r2SCAN+rVV10 gives amorphous AsSbS (atomic ratio As:Sb:S = 24:7:69) (remark: a learned potential made the glass) a harmonic heat capacity at 100 K of 0.288 kJ/(kg K), a harmonic heat capacity at 150 K of 0.367 kJ/(kg K), a harmonic heat capacity at 200 K of 0.415 kJ/(kg K), a harmonic heat capacity at 250 K of 0.444 kJ/(kg K), a harmonic heat capacity at room temperature of 0.462 kJ/(kg K) and a harmonic heat capacity at 400 K of 0.483 kJ/(kg K).
r2SCAN+rVV10 predicts that amorphous Zn33.3Sn11.1O55.6 (remark: a learned potential made the glass) has a ⟨Z*⟩ of O of -2.07 e, a ⟨Z*⟩ of Sn of 3.90 e and a ⟨Z*⟩ of Zn of 2.12 e.
r2SCAN+rVV10 gives amorphous Al–Hf–Si–O–N (23.9 at.% Al, 10.5 at.% Hf, 6.1 at.% Si, 40.5 at.% O and 19 at.% N) (remark: a learned potential made the glass) a material density of 5.17 g/cc.
r2SCAN+rVV10 gives amorphous AsSbSe (atomic ratio As:Sb:Se = 13:31:56) (remark: a learned potential made the glass; this method failed its lab check; its conductivities tend to be low) a κ_AF at 100 K of 0.147 W/(m K), a κ_AF at 150 K of 0.156 W/(m K), a κ_AF at 200 K of 0.160 W/(m K), a κ_AF at 250 K of 0.162 W/(m K), a κ_AF at 400 K of 0.164 W/(m K) and a κ_AF at 500 K of 0.165 W/(m K).